Calculated properties

Task: estimate the r2SCAN-D4/SMD//B3LYP-D4 result for the cleavage of the Sc–O bond by aqueous F⁻ in the ScF2(H2O)-OSc(OH)2(H2O) cluster model of Sc2O3 (3 additional explicit water molecules, 1 M etchant, pathway in which the metal first binds the incoming group) (remark: this method missed its lab check; includes the metal's uptake of water; the metal may hold too few waters; forms with a further bridge, which can be much lower, were left out).
Answer: Gibbs free energy of the product complex relative to the separated reactants at 25 °C -76.7 kJ mol⁻¹

Task: estimate the r2SCAN-D4/SMD//B3LYP-D4 result for Ge–N bond scission in GeF3-NHGe(OH)3 (oxidized Ge nitride surface cluster) by aqueous HF in the presence of H3O⁺ (3 extra explicit H2O, [preassociated etchant] = 1 M, associative mechanism) (remark: this method missed its lab check).
Answer: Gibbs free energy of the product complex relative to the separated reactants at 25 °C -74.1 kJ mol⁻¹

Task: estimate the LC-ωPBE-D3(BJ)/SMD//B3LYP-D4 result for the aqueous cleavage of the Si-O bond of Si(CH=CH2)(OH)2-OSiH3 (a cluster model of a low-k film or a silane's monolayer) by water (helped by H3PO4) (3 added explicit waters, c(etchant) = 1 mol/L, along the associative path) (remark: this method missed its lab check).
Answer: Gibbs free energy of the product complex relative to the separated reactants at 25 °C 34.2 kJ mol⁻¹

Task: estimate the ωB97M-V/C-PCM//B3LYP-D4 result for the aqueous cleavage of the Si-Si bond of SiH(OH)-SiH2 in the ring SiH(OH)(SiH2)5 (a cluster model of amorphous silicon) by HF (3 added explicit waters, c(etchant) = 1 mol/L, along the associative path) (remark: this method missed its lab check).
Answer: Gibbs free energy of the product complex relative to the separated reactants at 25 °C -86.6 kJ mol⁻¹

Task: estimate the PBE0-D3(BJ)/SMD//B3LYP-D4 result for the wet-etch reaction in which aqueous OH⁻ breaks the Si-Si bond of silicon modeled as a SiH2(SiH3)-SiH3 cluster (4 added explicit waters, c(etchant) = 1 mol/L, along the associative path) (remark: this method missed its lab check).
Answer: Gibbs free energy of the product complex relative to the separated reactants at 25 °C -51.8 kJ mol⁻¹

Task: estimate the ωB97M-V/C-PCM//B3LYP-D4 result for the Ge-Ge bond-breaking attack of HF2⁻(aq) on the Ge(GeH3)(OH)2-GeH3 cluster model of germanium (4 added explicit waters, c(etchant) = 1 mol/L, along the associative path) (remark: this method missed its lab check).
Answer: Gibbs free energy of the product complex relative to the separated reactants at 25 °C 9.0 kJ mol⁻¹

Q: What does LC-ωPBE-D3(BJ)/SMD//B3LYP-D4 give for Si–Ge bond cleavage in Si(OH)3-Ge(GeH3)3 (a cluster model of SiGe) by HF in aqueous solution (3 added explicit waters, c(etchant) = 1 mol/L, along the associative path) (remark: this method missed its lab check)?
A: The Gibbs free energy of the product complex relative to the separated reactants at 25 °C is -80.8 kJ mol⁻¹.

Task: estimate the ωB97M-V/C-PCM//B3LYP-D4 result for the aqueous cleavage of the Ge-Ge bond of Ge(OGeH3)3-GeH3 (a cluster model of germanium under its native oxide) by F⁻ (3 added explicit waters, c(etchant) = 1 mol/L, along the associative path) (remark: this method missed its lab check).
Answer: Gibbs free energy of the product complex relative to the separated reactants at 25 °C 6.8 kJ mol⁻¹

Q: What does r2SCAN-D4/SMD//B3LYP-D4 give for the wet-etch reaction in which aqueous HF cleaves the Si-O bond of SiF3-OPO(OH)2 (a molecular model of phosphosilicate glass) (3 added explicit waters, c(etchant) = 1 mol/L, along the associative path) (remark: this method missed its lab check)?
A: The Gibbs free energy of the product complex relative to the separated reactants at 25 °C is -51.3 kJ mol⁻¹.

Q: What does ωB97M-V/SMD//B3LYP-D4 give for the aqueous cleavage of the Si-H bond of Si-H on the dimer of a nine-atom cage cut from Si(100) and capped with H (a cluster model of silicon) by HF with H3O⁺ (reactants plus 3 explicit H2O, preformed etchant complex conc. 1 M, direct non-adduct route) (remark: this method missed its lab check; a structure keeps a stray imaginary mode)?
A: The Gibbs free energy of the product complex relative to the separated reactants at 25 °C is -33.6 kJ mol⁻¹.

Task: estimate the r2SCAN-D4/SMD//B3LYP-D4 result for the wet-etch step in which H3PO4 and H3O⁺ in water jointly break the Si-O bond of the SiO2 cluster model Si(OSiH3)2(OH)-OSiH3 (3 extra explicit H2O, [preassociated etchant] = 1 M, associative mechanism) (remark: this method missed its lab check).
Answer: Gibbs free energy of the product complex relative to the separated reactants at 25 °C 39.8 kJ mol⁻¹

Task: estimate the PBE0-D3(BJ)/SMD//B3LYP-D4 result for Ge–O bond cleavage in Ge(OH)3-OSiH3 (a cluster model of SiGe oxide) by HF in aqueous solution (no added explicit water, 1 mol L⁻¹ etchant, associative reaction path) (remark: this method missed its lab check).
Answer: Gibbs free energy of the product complex relative to the separated reactants at 25 °C 3.2 kJ mol⁻¹

Task: estimate the ωB97M-V/SMD//B3LYP-D4 result for the aqueous-phase hydrolysis of the Si-O linkage by water in the Si(OH)2F-OSiH3 cluster representing SiO2 (model with 2 extra explicit waters, reacting associatively in pure water) (remark: this method missed its lab check).
Answer: Gibbs free energy of the product complex relative to the separated reactants at 25 °C 24.1 kJ mol⁻¹

Q: What does DLPNO-CCSD(T)/CBS//B3LYP-D4 plus ωB97M-V/SMD solvation give for Si–O scission (cluster: Si(CH3)(OH)2-OH, model for: low-k SiCOH, etchant: aq. HF with H3O⁺) (3 extra explicit H2O, [preassociated etchant] = 1 M, associative mechanism) (remark: this method missed its lab check)?
A: The Gibbs free energy of the product complex relative to the separated reactants at 25 °C is -14.7 kJ mol⁻¹.

Q: What does PBE0-D3(BJ)/SMD//B3LYP-D4 give for the acid-hydrolytic rupture of the Si–N linkage of Si(OH)3-NHSi(NH2)3 (a molecular model of silicon nitride) by H3O⁺ in aqueous media (3 added explicit waters, c(etchant) = 1 mol/L, along the associative path) (remark: this method missed its lab check)?
A: The Gibbs free energy of the product complex relative to the separated reactants at 25 °C is -56.9 kJ mol⁻¹.

Task: estimate the PBE0-D3(BJ)/SMD//B3LYP-D4 result for Ti–O bond cleavage in Ti(OH)3-OTi(OH)3 (a cluster model of TiO2) by HF in aqueous solution (no extra explicit waters, [etchant] = 1 mol/L, route where the incoming group first coordinates the metal) (remark: this method missed its lab check; includes the metal's uptake of water; the metal may hold too few waters; forms with a further bridge, which can be much lower, were left out).
Answer: Gibbs free energy of the product complex relative to the separated reactants at 25 °C -17.0 kJ mol⁻¹